Calculated properties

Li2ZnSi3 (space group #8), aluminum substitutional on silicon (next to 3 Li and 4 Si), sublattice concentration 1/12 by PET-OMAD-S (machine-learned potential) => energy of substitution -0.18 eV
LiAgCl2 (space group #12), cadmium substitutional on lithium, sublattice concentration 1/8 by DFT (PBEsol) (remark: doubtful: it includes the strain energy of another functional's geometry) => energy of substitution 3.44 eV
Ga3AlSb2As2 (space group P-4m2), Pb substituting for Al, 1 in 4 by r2SCAN meta-GGA (remark: doubtful: it includes the strain energy of another functional's geometry) => energy of substitution 1.54 eV
alpha-lead orthovanadate, bismuth substitutional on lead (8-fold site), sublattice concentration 1/6 by DFT (PBEsol) => energy of substitution 1.48 eV
15R-silicon carbide, boron substitutional on carbon (site 2 of 5), sublattice concentration 1/20 by DFT (PBE) => energy of substitution 2.08 eV
In2PAs (space group R3m), Pb substituting for In (next to 3 As and 1 P), under +3% of biaxial strain in the (0001) plane ({111} on the underlying cubic axes), 1 in 14 by DFT (PBE) (remark: doubtful) => energy of substitution 0.86 eV
Pt2Si3 (space group P63/mmc), Pd substituting for Pt, 1 in 12 by SevenNet-0 (machine-learned potential) => energy of substitution 0.38 eV
NaGe3P3 (space group Pmc21), As substituting for P (site 1 of 3), 1 in 12 by PBEsol+D3 (remark: doubtful: it includes the strain energy of another functional's geometry) => energy of substitution 0.04 eV
stannite Cu2CdSnTe4, zinc substitutional on copper, sublattice concentration 1/8 by DFT (PBEsol) => energy of substitution -0.37 eV
ordered Hf0.5Zr0.5S1.5Te0.5 (space group #156), vanadium substitutional on hafnium, sublattice concentration 1/4 by PBE+D3(BJ) => energy of substitution 3.13 eV
YScO3 (yttrium scandate) (space group #155), chlorine substitutional on oxygen (site 1 of 2), sublattice concentration 1/18 by r2SCAN meta-GGA => energy of substitution 4.47 eV
Ag3Bi (space group #221), cadmium substitutional on bismuth, sublattice concentration 1/8 by DFT (PBEsol) (remark: doubtful: it includes the strain energy of another functional's geometry) => energy of substitution -0.67 eV